HSE06 predicts that CdIn₂I₄ (space group P2₁, monoclinic) has a calculated least direct gap of 2.55 eV.
HSE06 predicts that LiPHF₅ (space group P-1, triclinic) has a calculated least direct gap of 10.21 eV.
HSE06 gives Ca(N3)2 (space group Fddd) a calculated least direct gap of 4.76 eV.
HSE06 predicts that Tl2MoO4 (space group C2/m) has a calculated least direct gap of 4.20 eV and a calculated band gap with spin-orbit coupling of 3.99 eV.
HSE06 gives WB₂Se₃S (space group P3m1, trigonal) a calculated least direct gap of 2.14 eV.
HSE06 gives HgPtO₂ (space group C2/m, monoclinic) a calculated least direct gap of 2.36 eV.
HSE06 predicts that CsCuTe (space group P6₃/mmc, hexagonal) has a calculated least direct gap of 1.56 eV.
HSE06 gives NaCaScF₆ (space group P3, trigonal) a calculated least direct gap of 8.87 eV and a density of 3.61 g/cm³.
HSE06 predicts that K₂NbO₃(OH) (space group P2₁, monoclinic) has a calculated least direct gap of 4.14 eV.
HSE06 gives ordered CrSeI₀.₅Cl₀.₅ (space group Pmm2, orthorhombic) a calculated least direct gap of 1.00 eV.
HSE06 gives Li₂Be₂SiTe₅ (space group C2, monoclinic) a calculated least direct gap of 2.72 eV.
HSE06+D3 predicts that AgGa₂SbTe₂ (space group Cmc2₁, orthorhombic) has a calculated least direct gap of 0.77 eV, a density of 6.01 g/cm³ and an energy above competing phases of 28 meV/atom.
r2SCAN gives KNdGeS4 (space group P21) (remark: 4f levels left out) a calculated least direct gap of 2.85 eV.
r2SCAN+rVV10 predicts that KNa₂CuO₂ (space group I4mm, tetragonal) has a calculated least direct gap of 2.36 eV.
HSE06 gives Li₃LaBi₂ (space group P-3m1, trigonal) a calculated least direct gap of 1.09 eV.
HSE06 gives lead(II) thiocyanate (space group Pm, monoclinic) a calculated least direct gap of 3.68 eV.